Calculated properties

Within r2SCAN meta-GGA, GeSi13 in R3m, No. 160 (remark: doubtful: the k-points may have missed a band edge, or a crossing of bands) is found to have a computed widest gap in the density of states around E_F of 0.860 eV and a computed gap between the highest occupied and lowest unoccupied levels of 0.860 eV.
Within DFT (PBEsol), O substituting for F in LiF in Fm-3m (1 in 16) is found to have a computed widest gap in the density of states around E_F of 7.534 eV and a computed gap between the highest occupied and lowest unoccupied levels of 0.000 eV. Measurements on undoped LiF (Fm-3m) find a band gap of 13.7 eV (single crystal, optical absorption).